First-principles data

* N_O with added H near the a-Al2O3/a-InGa3Zn2O8 interface, z = 6.3 Å into amorphous InGa3Zn2O8, with z = 0 at interface 1: r2SCAN (remark: one site in one model; one charge is only metastable; the glass itself may hold the carrier; the passivant doesn't stay bonded at the defect; includes a wider rearrangement of the stack; an unsure charge correction; the same calculation in HSE06 missed its lab check) (+5/+4) charge transition level above the VBM of amorphous InGa3Zn2O8 1.73 eV
* V at the Rh/α-Al2O3 coincidence phase boundary, (111) plane of Rh against the Al-terminated (0001) plane of α-Al2O3, solute in place of Rh, 3.2 Å away from the interface plane, areal density one solute per 0.75 nm², 3:1 cell matching, rotation angle 30°, Al2O3 in-plane strains of -2.2% and -2.2%: r2SCAN (remark: not checked against measurements; an idealized interface, with no sites tried inside the Al2O3; the cell's two interfaces act on each other across the thin layer; the host has moments that may be an artifact) segregation energy relative to a substitutional site in bulk Rh (negative = favorable segregation) -0.35 eV
* CH3(ads) on Mo(110) with an initial acetylacetonate coverage of 2.3 per nm², 1.75 nm² cell, acac: acetylacetonate: r²SCAN+rVV10//rev-vdW-DF2 (remark: the same calculation in rev-vdW-DF2 missed its lab check on clean surfaces; the layer has a lower arrangement that the search missed; the clean surface's cell may differ in width) coverage-induced change in adsorption energy from the clean surface (positive if weaker) 0.02 eV
* hydroxylated m-ZrO2(-111) at a bridging OH coverage of 4.5 nm⁻², C atom (bonded to 3 H and N; the higher in binding energy of 2 such) of intact adsorbed 1,3-dimethylimidazol-2-ylidene, θ = 0.75 nm⁻²: r²SCAN+rVV10 (remark: a bond of the surface opens) C–H bond length 1.09 angstrom, C–N bond length 1.46 angstrom, height above the topmost non-hydrogen atom of the adsorbate-free surface 1.7 angstrom
* amorphous Ga-Zn-O with Ga:Zn = 2:1, O atom (bonded to 2 Ga and 2 Zn; 2.47 Å from the defect) (the higher in shift of 2 such) at an O vacancy with one H 2.5 Å away (charge -1; as H on metal; the missing O was bonded to 2 Ga and 2 Zn; the metals nearest to the vacant site are Zn at 1.6 Å, Ga at 2.1 Å, Ga at 2.2 Å, Zn at 2.4 Å and Ga at 3.6 Å): r2SCAN (remark: not checked against measurements; a learned potential made the glass; metals trap two of the electrons; without the cell's charged background, about 0.2 eV higher per unit of positive charge; with the core hole its sign may differ) O 1s binding energy shift in the initial-state approximation, relative to the O mean in the pristine film -0.19 eV, change in the atom's initial-state O 1s binding energy on introducing the defect -0.14 eV
* α-cristobalite SiO2(101) with 4.9 single silanols per nm², reaction Si-O-H* + GaMe3 → Si-O-GaMe2* + CH4 (next cycle's ligand exchange; following O-H* + SiCl4 → O-SiCl3* + HCl and then O-SiCl3* + H2O → O-SiCl2(OH)* + HCl and then O-SiCl2(OH)* + H2O → O-SiCl(OH)2* + HCl and then O-SiCl(OH)2* + H2O → O-Si(OH)3* + HCl; the grafted Si is bonded to one O of the surface), 1.63 nm² cell: RPBE//r²SCAN+rVV10 (remark: not checked against measurements) reactant adsorption energy (negative if bound) 0.08 eV, reaction energy from separated reactants to separated products -0.81 eV, reaction energy at the best site found, after byproduct desorption and relative to the separated reactants -1.08 eV, reaction energy ΔEr before product desorption, referenced to the separated reactants -0.72 eV, ΔE_des (gaseous product) -0.08 eV
* amorphous In-Ga-Zn-O (In:Ga:Zn = 2:3:1), Ga atom (bonded to 5 O; 2.55 Å from the defect) at interstitial H (charge -1; as a hydroxyl; nearest metals Ga at 2.6 Å, Ga at 2.6 Å, Ga at 2.8 Å, Ga at 3.4 Å and Zn at 3.4 Å): LAK on r²SCAN geometries (remark: such values missed their lab check; a learned potential made the glass; it may ionize in a larger cell; metals trap two of the electrons, and in HSE06 such forms are almost never as stable as charge +1) C_Q(⁷¹Ga) 8.0 MHz
* amorphous In-Zn oxide (In:Zn = 2:1), O atom (bonded to 2 In and 1 Zn; 2.61 Å from the defect) at interstitial H (charge -1; as H on metal; nearest metals Zn at 1.7 Å, In at 2.0 Å, Zn at 2.5 Å, In at 3.1 Å and In at 3.3 Å): r2SCAN (remark: such values missed their lab check; a learned potential made the glass; usually not the lowest form at this charge; includes a lasting rearrangement of the glass; the sign means little, as η is near 1) oxygen-17 quadrupolar coupling C_Q 3.06 MHz, quadrupolar asymmetry parameter ηQ 0.92